reaction AlCpCl2* → AlCpCl* + Cl* on Al-terminated RuAl(100); r²SCAN+rVV10//rev-vdW-DF2 (remark: the same calculation in rev-vdW-DF2 missed its lab check; the top lies below the separated reactants or products); barrier height from the adsorbed reactant to the transition state 0.49 eV; energy of the activated complex relative to the reactant in the gas phase -1.93 eV
a-Ta<sub>2</sub>O<sub>5</sub> between two TiN(001) contacts (5.2 extra O/nm²), Ta atom (bonded to 6 O at 1.86 to 2.22 Å; 3.5 Å into the amorphous Ta2O5 from the electrode's outer plane) in a stack; LAK ΔSCF on r²SCAN geometries (remark: atoms' shifts narrowly missed their lab check; one small model of the interface; the shift's zero is unsure by a few tenths of an eV); core-level shift (CLS) of Ta 4f from its mean binding energy in amorphous Ta<sub>2</sub>O<sub>5</sub> between 3 and 5.5 Å from the metal -0.41 eV
surface decomposition of AlBrCl<sub>3</sub>* to AlBrCl<sub>2</sub>* + Cl* on the Al termination of Al<sub>3</sub>Ta(110); rev-vdW-DF2; transition-state Al–Cl bond length for the bond being broken 2.97 Å; TS imaginary mode frequency with a frozen slab (absolute value) 42 1/cm; net atomic Bader charges summed over the adsorbate in the transition state -1.88 e; ZPVE correction to the forward barrier height 0.00 eV
Ir(cyclo[CCHCHCHCH])(C2H4)2 adsorbed on Al/Ir-terminated IrAl(110); rev-vdW-DF2 (remark: this method missed its lab check); ΔE<sub>f</sub> (vs. Ir(s), CH<sub>4</sub>(g), H<sub>2</sub>(g)) 8.74 eV
InGaZnO<sub>4</sub> in the amorphous phase, O atom (bonded to 1 In and 2 Ga; to 1 In, 2 Ga and 1 Zn without the defect; 3.65 Å from the defect) at an O vacancy (charge +2; the missing O was bonded to 1 In and 3 Zn; nearest metals Zn at 2.2 Å, In at 2.2 Å, Zn at 2.4 Å, Zn at 2.5 Å and Zn at 3.3 Å); HSE06 on r²SCAN geometries (remark: such values missed their lab check; a learned potential made the glass); C_Q(¹⁷O) 5.06 MHz
second intermediate in the aqueous cleavage of the Si-N bond of Si(NH2)F2-NHSiH3 (a cluster model of silicon nitride) by HF with H3O⁺, 3 further explicit waters, etchant at 1 mol/L, its parts already together, associative path; at this point: adduct; ωB97M-V/SMD//B3LYP-D4; Wiberg bond index (WBI) for the Si-N bond to the departing group 0.75; partial charge on the central Si from IAO population analysis 1.92 e; IAO-derived partial atomic charge on the N being displaced -1.18 e; Wiberg bond index of the newly formed Si–O bond 0.67
Rh (Fm-3m, No. 225), N diffusing interstitially; RPBE + harmonic transition-state theory on rescaled r²SCAN geometries and vibrations (remark: the same calculation in r2SCAN missed its lab check on diffusivities); log10 of the diffusion coefficient in m²/s at 100 °C -22.1; log10 of the diffusion coefficient in m²/s at 400 °C -15.1; log10 of the diffusion coefficient in m²/s at 800 °C -11.8; activation energy for diffusion from the Arrhenius slope at 400 °C 1.17 eV; log₁₀[D₀/(m² s⁻¹)] at 400 °C -6.3
gaseous AgS⁺, triplet, cation of: silver monosulfide; ωB97X-D3(BJ); Ag partial atomic charge (Hirshfeld) 0.68 e; S partial atomic charge (Hirshfeld) 0.33 e; Hirshfeld spin on Ag 0.10; Hirshfeld spin on S 1.90
P-doped amorphous SiO2 (PSG) with eight Si atoms for every P atom (simulation cell Si<sub>32</sub>P<sub>4</sub>O<sub>74</sub>), reaction Si-O + HCl → Si-Cl + H-O of one molecule with one Si-O bond, representative scissile bond of 1.61 Å, attacked Si center 4-fold coordinated by O, departing O 2-fold by Si with a bond angle of 158°; rev-vdW-DF2 on r²SCAN+rVV10 geometries (remark: barely checked against measurements; the glass is a bond-switching model; probably about 0.2 eV too low, to judge by coupled cluster on molecules); transition-state energy relative to the gas-phase molecule and pristine glass 1.78 eV; transition-state energy above the molecule's lowest state beside the bond 2.01 eV
pair of neutral Xe and Re atoms in vacuum, lowest-energy state found, with respect to the isolated atoms; scalar-relativistic PBE0 (remark: not checked against measurements); interaction energy at a separation of 0.9 Å 508.7 eV; interaction energy at a separation of 1 Å 326.5 eV; interaction energy at a separation of 1.1 Å 213.2 eV
C (Fd-3m), Ba on C's site, neutral; PBEsol (partly with r²SCAN force constants) + T-matrix and Boltzmann transport (remark: the same calculation in r2SCAN missed its lab check; from a small supercell, whose images affect the defect strongly); defect concentration giving Δκ<sub>L</sub>/κ<sub>L</sub>,0 = −10% at 300 K 8.7e+17 cm⁻³; defect concentration giving Δκ<sub>L</sub>/κ<sub>L</sub>,0 = −50% at 300 K 1.3e+19 cm⁻³
surface reaction PH<sub>3</sub>_ads → PH<sub>2</sub>_ads + H_ads on single-crystal Ir(111); harmonic transition-state theory on r²SCAN+rVV10//rev-vdW-DF2 (remark: the same calculation in rev-vdW-DF2 missed its lab check on barriers; the saddle is mainly another motion than the bond's breaking); log10(k<sub>f</sub>/s⁻¹) at 200 °C 9.5; log10(k<sub>f</sub>/s⁻¹) at 300 °C 9.9; log10(k<sub>f</sub>/s⁻¹) at 400 °C 10.2; log10 of the backward rate constant in site⁻¹ s⁻¹ at 300 °C and unit coverages 2.4; reactive sticking coefficient at 300 °C (log10) 0.0
non-crystalline In–Ga–Zn oxide with [In]:[Ga]:[Zn] = 4:1:1, In atom (neighbours O at 2.09, 2.09, 2.11, 2.24, 2.30 and 2.51 Å; nearest metal Zn at 3.23 Å; 2.45 Å from the defect) at interstitial H (charge 0; as H on metal; nearest metals Zn at 1.7 Å, In at 2.5 Å, In at 2.7 Å, Zn at 2.9 Å and In at 3.1 Å); r2SCAN (remark: a learned potential made the glass; the structure isn't a minimum in HSE06; this form is never the stable one in HSE06); s-orbital spin population in the atom's PAW sphere -0.004 electrons; l = 1 projected spin population in the atom's PAW augmentation sphere -0.003 electrons; l = 2 spin population in the atom's PAW augmentation sphere 0.001 electrons
gas-phase reaction AlMe2Cl + H2O → AlMeCl(OH) + CH4; transition-state theory on PBE0-D3(BJ) (remark: not checked against measurements; the reactants first form a complex; the barrier from the reactants' complex may be much higher); log10 of the pseudo-first-order rate coefficient (s⁻¹) at 200 °C under 100 Pa of the co-reactant 4.3; log10 of the pseudo-first-order rate coefficient (s⁻¹) at 300 °C under 100 Pa of the co-reactant 4.0; log10 of the pseudo-first-order rate coefficient (s⁻¹) at 400 °C under 100 Pa of the co-reactant 3.8
the reaction Mo(HCl)NCl3* → MoNCl3* + HCl* on Mo/N-terminated β-Mo2N(001); harmonic transition-state theory on optB88-vdW//rev-vdW-DF2 (remark: the same calculation in rev-vdW-DF2 missed its lab check on barriers; only an estimate, as no saddle converged); log10(k<sub>f</sub>/s⁻¹) at 200 °C 10.5; log10(k<sub>f</sub>/s⁻¹) at 300 °C 10.9; log10(k<sub>f</sub>/s⁻¹) at 400 °C 11.1; log10 of the backward rate constant in site⁻¹ s⁻¹ at 300 °C and unit coverages 7.4
BeAu<sub>2</sub> (I4/mmm, No. 139); r2SCAN (remark: not checked against measurements); a-axis Drude plasma energy squared 73.8 eV²; ħ²ω_p² (Drude, E ∥ c) 78.1 eV²
W5Si3 (I4/mcm), interstitial Cl; r2SCAN (remark: a host atom left its site as it relaxed); ΔV<sub>rel</sub>, 192-site supercell 19.8 Å3; minimum interatomic distance between the defect atom and Si 2.12 Å; Bader charge on the Cl point-defect atom -1.10 e
wurtzite GaN with Zn on 2.08% of the cation sites and O on 2.08% of the anion sites, fully relaxed Ga<sub>47</sub>ZnN<sub>47</sub>O supercell, one special quasi-random structure; HSE06 (remark: not checked against measurements); ε<sub>11</sub>^S (static, ⊥ c) 9.30; κ<sub>33</sub> (static, fixed strain) 10.32
non-crystalline In–Ga–Zn oxide with [In]:[Ga]:[Zn] = 1:3:6, Ga atom (bonded to 4 O; 3.52 Å from the defect) at an O vacancy holding two H (charge +2; as one H on metal and a hydroxyl; the missing O was bonded to 1 In, 1 Ga and 2 Zn; nearest metals Ga at 1.9 Å, Zn at 2.0 Å, Zn at 2.2 Å, In at 3.1 Å and Ga at 3.5 Å); r2SCAN (remark: such values missed their lab check; a learned potential made the glass); ⁷¹Ga quadrupole coupling C_Q (eQV_zz/h) 20.8 MHz; asymmetry η<sub>Q</sub> of the quadrupole coupling tensor 0.51
monoclinic ZrO<sub>2</sub> (P2<sub>1</sub>/c, No. 14), Al<sub>Zr</sub>, -1 charge state, 1 × 10²⁰ defects per cm³, excluding scattering by free carriers, isotropic average; HSE06 (partly with r²SCAN force constants) + T-matrix and Boltzmann transport (remark: the same calculation in r2SCAN missed its lab check on dopants that give free carriers; the defect's scattering is probably a little low; the host's anharmonic force constants fit less well than usual); lattice thermal conductivity (T = 300 K, boundary mean free path Λ<sub>b</sub> = 20 nm) 4.59 W/(m K); lattice thermal conductivity (T = 300 K, boundary mean free path Λ<sub>b</sub> = 100 nm) 6.65 W/(m K); lattice thermal conductivity (T = 300 K, boundary mean free path Λ<sub>b</sub> = 1000 nm) 8.86 W/(m K)
Al<sub>2</sub>Au (Fm-3m, No. 225), C<sub>i</sub>, energetically preferred site, C with 4 Al and 1 Au neighbors; r2SCAN (remark: rough, from a coarse k-mesh); relaxation volume 8.6 Å3
AlN, Al-vacancy-assisted migration of Al-site Ca, path: the lowest for long-range travel within one plane, charge -4; PBEsol (remark: the pair may not be bound; not checked against measurements); migration barrier 2.41 eV; pressure derivative of the migration barrier, dE_m/dP -1.2 Å3; slope of migration energy vs. tensile biaxial strain in the (001) plane 76 meV/%; lowest (signed) strain coefficient of the migration energy among orientations, under uniaxial tension along [100] -55 meV/%; maximum strain derivative of the migration barrier over orientations, uniaxial stress along [100] (tensile strain positive) 130 meV/%
fluorinated hexagonal wurtzite (P6_3mc) ZnO(10-10) with 11.9 F/nm², reaction Zn* + F* + H2(g) → ZnH* + HF(g) at a top Zn atom (originally bonded to 4 F and 1 O), 1.34 nm² surface cell; ωB97M-V//r²SCAN+rVV10 (remark: not checked against measurements; a state may be metastable; the surface is metastable, as it has a lower form); reaction energy of the ligand uptake step 1.02 eV
C-type Y<sub>2</sub>O<sub>3</sub>, Ag<sub>Y</sub>, lattice site of multiplicity 8 and Wyckoff letter a, bonded to 6 O, bond lengths averaging 2.28 Å; r²SCAN with HSE06 band edges (remark: such peaks were too low in GaN); photoluminescence peak energy for radiative recombination of a conduction-band electron with the defect in charge state -1 1.86 eV
4H-SiC (P63mc), Ni on Si's site, on the hexagonal site of Si, net spin 3 μB at charge -1 and 2 μB at charge -2; DD-r²SCAN (remark: such barriers missed their lab check, and real ones can be far lower); classical electron capture barrier at charge -1 from the configuration coordinate diagram 0.49 eV; Marcus-theory energy barrier to electron capture, initial charge -1 0.49 eV
a-Si<sub>3</sub>N<sub>4</sub> with 4.3 NH<sub>2</sub>/nm² and 4.3 NH/nm², reaction W(CO)6 → W(CO)5* + CO, 1.16 nm² supercell; optB88-vdW//r²SCAN+rVV10 (remark: r2SCAN+rVV10 missed its lab check on barriers; its edge-sharing tetrahedra may be unusually reactive; one patch of a glass that a learned potential made; the slab has a lower form); activation energy from the adsorbed state 1.25 eV; ΔE<sub>TS</sub> (vs. separated reactants) 0.57 eV
polar Pca2₁ phase of Hf<sub>0.5</sub>Zr<sub>0.5</sub>O<sub>2</sub> with 6.25 cat.% Ti, (001) film, +1% biaxial strain, one Hf<sub>15</sub>Zr<sub>15</sub>Ti<sub>2</sub>O<sub>64</sub> SQS, lowest-barrier unconstrained switching path found, 32 f.u.; PBEsol (remark: not checked against measurements; the path passes a structure below both polar states); polarisation switching barrier 14.2 meV per formula unit
rhombohedral NbLiO<sub>3</sub> (R3c, No. 161), In<sub>Nb</sub>; DD-RSH-CAM (remark: a charge may not be stable; a further charge may be stable); lowest stable defect charge state -3 e
surface reaction Al(CH<sub>3</sub>)<sub>2</sub>I_ads → Al(CH<sub>3</sub>)<sub>2</sub>_ads + I_ads on single-crystal Cu(111); optB88-vdW//rev-vdW-DF2 (remark: the same calculation in rev-vdW-DF2 missed its lab check; no saddle was found on the path; the top lies below the separated reactants or products); barrier along the proposed path, relative to the adsorbed reactant 0.07 eV; apparent barrier along the proposed path, referenced to the gas-phase reactant -1.59 eV
hydroxylated monoclinic HfO<sub>2</sub>(-111) slab carrying 2.3 bridging and 2.3 terminal OH groups per square nanometer, band of the torsion of OH bonded to Hf (one mode per cell) at the reacting site before the step O-H* + HfCl4 → O-HfCl3* + HCl, cell area 1.3 nm²; rev-vdW-DF2 (remark: not checked against measurements); I<sub>IR</sub> per cell (E ⊥ surface) 24 km/mol
acid–base equilibrium [Ru(NH<sub>2</sub>OH)(H<sub>2</sub>O)<sub>5</sub>]³⁺ ⇌ H⁺ + [Ru(NH<sub>2</sub>OH)(OH)(H<sub>2</sub>O)<sub>4</sub>]²⁺ in aqueous medium, ligand, in any protonation state: hydroxylamine; LC-ωPBE-D3(BJ)/SMD//B3LYP-D4 with no outer waters and a literature proton hydration energy (remark: the same calculation in ωB97M-V/SMD missed its lab check; the method's mean absolute error on like measurements is 4.1 log units); acid dissociation constant (pKa) at 25 °C -3.1
an extra Li atom in amorphous Al2O3, charge +1, mean over cells; r2SCAN (remark: a learned potential made the glass); Bader charge of lithium (Li) at the beginning of the diffusion hop 0.90 e; net spin moment at the initial site of the migration path 0 μB; nearest-neighbor distance of Li in the initial state of migration 1.86 Å; E<sub>strain</sub>(IS) of the amorphous host, migration 0.90 eV